Y2Pt2O7 in Fd-3m, temperature: 300; HSE; κ$_L$ along the highest-κ$_L$ direction (BTE, HSE06, 300 K): 18.47 W m⁻¹ K⁻¹; direction-averaged LTC in the isotopically pure limit at 300 K (phonon BTE at the HSE06 level): 18.50 W m⁻¹ K⁻¹; HSE06-BTE ratio of four-phonon to total scattering for heat-conducting modes at T = 300 K: 4.0 %; MFP below which phonons contribute 50% of κ$_{lat}$ at 300 K (HSE06, BTE): 179.0 nm; HSE06 lattice thermal conductivity in the a direction at 300 K from the phonon BTE: 18.47 W m⁻¹ K⁻¹; HSE06-BTE κ$_l$ ∥ b at 300 K: 18.47 W m⁻¹ K⁻¹
monoclinic WO$_3$ in P2$_1$/c; r2SCAN+U; formation energy: -2.20 eV/atom; vs expt.: formation enthalpy -201.45 kcal/mol (298 K, yellow form)
tetragonal intermetallic TiNb$_5$Sn$_2$ in P$\bar{4}$m2; r²SCAN; largest local moment: 0.37 Bohr magnetons; saturation magnetic polarisation J$_s$: 0.00 T; absolute DOS spin polarization at E$_F$: 0.00 %; magnetic energy difference ΔE = E$_{other}$ − E$_{FM}$ (lowest-energy other order): -12.7 meV per magnetic atom
tetragonal vanadium sulfide VS$_2$ in I$\bar{4}$m2; r²SCAN; largest local moment: 1.04 Bohr magnetons; saturation magnetic polarisation J$_s$: 0.21 T; absolute DOS spin polarization at E$_F$: 100 %; magnetic energy difference ΔE = E$_{other}$ − E$_{FM}$ (lowest-energy other order): 25 meV per magnetic atom
cubic intermetallic Hf$_6$PtPb in Pm$\bar{3}$; r²SCAN; mass density: 14.74 g/cm^3; signed distance to the hull of all other phases (positive above): 71 meV atom⁻¹; cohesive energy per atom: 6.14 eV/atom; Fermi-level density of states: 0.92 per eV per atom
Y5Ge13 in Cmme; r²SCAN; net magnetic moment μ: 0.00 μB/atom
hexagonal Ga$_2$Fe$_9$Ge$_3$Te$_8$ in P$\bar{6}$m2; r²SCAN (remark: the magnetic order is undecided); largest local moment: 2.81 Bohr magnetons; saturation magnetic polarisation J$_s$: 0.50 T; absolute DOS spin polarization at E$_F$: 29 %; magnetic energy difference ΔE = E$_{other}$ − E$_{FM}$ (lowest-energy other order): 0.0 meV per magnetic atom
Na2BaO in P4/nmm; a learned potential, harmonic, on a structure that the potential relaxed and DFT didn't; wavenumber of the lowest-lying q = 0 optical phonon computed with an ML potential (negative for an unstable mode): 24 cm^-1; highest Γ-point phonon frequency without LO-TO splitting (machine-learning potential): 358 cm^-1; lowest phonon frequency at cell-doubling wavevectors from a machine-learning potential (negative if imaginary): 7 cm^-1; wavenumber of the largest imaginary mode from a machine-learned force field (written as negative, 0 if absent): 0 cm^-1; highest phonon wavenumber calculated with a machine-learning force field: 412 cm^-1; mean phonon frequency ⟨ω⟩ (MLIP): 130 cm^-1
hexagonal yttrium zinc silicide YZnSi in P6$_3$/mmc; r²SCAN; net magnetic moment μ: 0.00 μB/atom
LiPtIn2 in Fm-3m; r²SCAN; G: 36 GPa; modulus of elasticity: 96 GPa
cubic cesium bismuth oxide CsBiO$_3$ in Pm$\bar{3}$m; r²SCAN; rms electron velocity at the Fermi level: 2.57 10⁵ m/s; plasma frequency along the a axis: 2.32 eV; ω$_p$ (E ∥ b): 2.32 eV; c-axis plasma frequency: 2.32 eV
tetragonal rubidium praseodymium selenide RbPrSe$_4$ in I4/mcm; r2SCAN+rVV10; G: 21 GPa; modulus of elasticity: 53 GPa
tetragonal Ta$_2$GeSiAs$_2$ in P$\bar{4}$m2; Meep, on r2SCAN; 365 nm extinction ratio as a wire-grid polarizer: 51.1 dB; wire grid polarizer transmission (365 nm): 59 %
Hg2WO5 in P1; r²SCAN; formation energy: -1.30 eV/atom
rhombohedral Bi$_4$SeS$_2$ in R$\bar{3}$m; r2SCAN+rVV10; bulk modulus K: 39 GPa
trigonal intermetallic IrCuAl$_3$ in P3m1; HSE; Heyd–Scuseria–Ernzerhof (HSE06) bulk modulus B: 141 GPa; shear modulus (HSE06): 82 GPa; Young's modulus E from the HSE06 hybrid functional: 207 GPa
trigonal iron aluminum titanium nitride FeAl$_2$TiN$_4$ in P3m1, wavelength: 555, thickness: 200; r2SCAN, for the best-conducting or the mean polarisation (remark: above a zero of ε1 at 1.10 eV that is too damped to count); E$_{pl}$ of the lowest plasmon mode (best-conducting or average polarization): 22.34 eV
orthorhombic molybdenum oxide MoO$_2$ in Pnma; r²SCAN; mass density: 6.53 g/cm^3; signed distance to the hull of all other phases (positive above): 221 meV atom⁻¹; cohesive energy per atom: 5.66 eV/atom; Fermi-level density of states: 0.25 per eV per atom; vs expt.: MoO2 (monoclinic (distorted rutile), P21/c): density 6.5 g/cm³; MoO2 (monoclinic, P21/c): cohesive energy 5.9898 eV per atom (0 K)
tetragonal copper beryllium indium selenide CuBe$_2$InSe$_4$ in I$\bar{4}$2m, wavelength: 429, thickness: 400, diameter: 20, bias: 0.8, gap: HSE06, bands: semilocal; a photodiode's simulation (drift-diffusion, with HSE06's gap and AMSET on r2SCAN's bands); photodiode cut-off frequency: 36.09 GHz; QE (λ = 429 nm): 95 %; efficiency-bandwidth product: 34.37 GHz; saturation photocurrent per unit area: 8226.9 A/cm²
tetragonal calcium indium nitride Ca$_4$In$_2$N in I4$_1$/amd; GGA-PBEsol; bulk modulus K: 48 GPa
monoclinic AlGa$_5$Sr$_2$Ba$_2$O$_{12}$Te in C2; HSE; calculated smallest direct gap: 3.01 eV; calculated SOC-corrected band gap: 2.85 eV
AsOCl in P212121; HSE06+D3; HSE06 Raman shift of the most intense line: 323 cm^-1; HSE06 differential Raman cross section per unit volume of the most intense peak above 50 cm⁻¹: 1967.8 10⁻⁹ per cm and steradian; HSE06 differential Raman cross section per unit volume summed over all non-LO lines above 50 cm⁻¹: 3482.5 10⁻⁹ per cm and steradian; area of the most intense Raman band as a percentage of the total spectral area (HSE06): 57 %; ω$_{max}$(Γ) in HSE06 without LO-TO splitting: 842 cm^-1
triclinic barium bismuth oxide Ba$_5$Bi$_6$O$_{18}$ in P1; r2SCAN, for the best-conducting or the mean polarisation; photon energy at which the interband ε$_2$ reaches 1 for the best-conducting or the mean polarization: 0.91 eV; E$_{pl}$ of the lowest plasmon mode (best-conducting or average polarization): 1.19 eV
orthorhombic Bi$_2$Rb$_3$SbF$_{12}$ in Pna2$_1$; r2SCAN, of the electrons alone, at long wavelengths; refractive index n: 1.613; birefringence Δn: 0.039